DFT results

crystal & symmetry & case & theory & remark & result \\
\hline
InGaTeSe & #160 & - & HSE06+D3 & - & computed least direct gap 1.10 eV; density 5.68 g/cm³; energy above competing phases 36 meV/atom \\
Mg2HfB6 & P6/mmm & - & r²SCAN & - & net moment 0.00 μB per atom \\
LuMoO$_4$ & #15 & temperature: 300 & Boltzmann equation in r2SCAN+U & - & mean width of the phonons, as a share of their frequency, in r2SCAN+U at 300 K 2.0 %; share of the lattice thermal conductivity that is tunnelling between modes at 300 K by the Boltzmann equation in r2SCAN+U 5.48 % \\
Ba$_2$SbI & #166 & - & r2SCAN+rVV10 & - & volume 45.2 Å³ per atom \\
Tl$_2$V$_3$O$_7$ & #8 & - & r2SCAN+U & - & energy of formation -2.09 eV per atom \\
LaTi$_7$O$_{12}$ & #1 & gap: own, wavelength: 589, thickness: 30 & r2SCAN+U with independent particles and r2SCAN+U's gap, at long wavelengths & - & long-wave refractive index by independent particles 2.82; long-wave birefringence by independent particles 0.255 \\
Si$_3$H$_4$ & #119 & spin-unpolarized & r²SCAN & - & energy of formation 0.10 eV per atom \\
Cs$_2$RbAsTe$_3$(2 1 0) surface & #15 & - & r2SCAN+rVV10 & - & surface energy 0.24 J/m² \\
Nb2SiTe4 & P-1 & temperature: 300 & Boltzmann equation in PET-OMAD, on a structure that the potential relaxed and DFT didn't & - & share of the lattice thermal conductivity that is tunnelling between modes at 300 K by the Boltzmann equation in a learned potential 0.99 %; share of the heat-carrying phonons' scattering that is by four-phonon collisions at 300 K by the Boltzmann equation in a learned potential 4.8 %; free path beyond which half of the heat is carried at 300 K by the Boltzmann equation in a learned potential 112.5 nm; lattice thermal conductivity along a at 300 K by the Boltzmann equation in a learned potential 2.58 W/(m K); lattice thermal conductivity along b at 300 K by the Boltzmann equation in a learned potential 13.80 W/(m K); lattice thermal conductivity along c at 300 K by the Boltzmann equation in a learned potential 14.25 W/(m K) \\
Fe$_4$NiRh & #156 & - & r²SCAN & - & volume 12.3 Å³ per atom \\
ZnSi$_2$O$_5$ & #58 & - & r²SCAN & without LO-TO splitting & top optical phonon 1229 cm⁻¹ \\
Zr$_3$TiN$_4$(01$\bar{1}$1) surface & #164 & - & r²SCAN & - & surface energy 2.13 J/m² \\